DFT results

With DFT (LDA), we obtain for a superlattice of alternating (111) layers of perovskite SrTiO₃ and SrSnO₃ (stress-free P21/c phase, 1/1 cation-plane repeat, pseudocubic a ≤ b ≤ c, monodomain, clamped (constant strain) at 0 K) (remark: the same calculation in r2SCAN+rVV10 missed its lab check; omits the quantum motion that keeps real SrTiO3 non-polar) a secant permittivity along the layer normal between ±1 MV/cm of 26.6, an induced polarization P_ind (1 MV/cm, E ⊥ layers) of 2.27 μC/cm² and a volumetric energy density on charging to 1 MV cm⁻¹ perpendicular to the layer planes of 1.13 J/cm³.

With B3LYP-D4/C-PCM, we obtain for the second transition state in the aqueous cleavage of the Si-O bond of SiF3-OSiH3 (a cluster model of SiO2) by F⁻ with NH4⁺ (3 further explicit waters, etchant at 1 mol/L, its parts already together, associative path; at this point: Si-O forms) a silicon–oxygen separation along the bond to the leaving group of 1.682 Å, an imaginary frequency (absolute value) of 96 1/cm, a forming Si–O bond distance of 2.894 Å and an entering group–reaction centre–leaving group angle of 76 deg.